Simulation summary

InAl4N2As3 in R3m
functional: vdW-DF-cx
density of states within about 0.2 eV of the Fermi energy: 0.087 states/eV per atom

HfSTe in P3m1
functional: rVV10
lowest zone-center optical phonon frequency (negative if imaginary): 18.36 cm⁻¹

AlPtRhMn in #216, keeping the MnCoPtAl lattice
functional: WC
computed VBM–CBM gap: 0.00 eV

PbCl2 in P21/m, +1.5% biaxial strain in the (100) plane, other dimensions held
functional: hybrid DFT (HSE06)
lowest zone-center optical phonon frequency (negative if imaginary): 29.47 cm⁻¹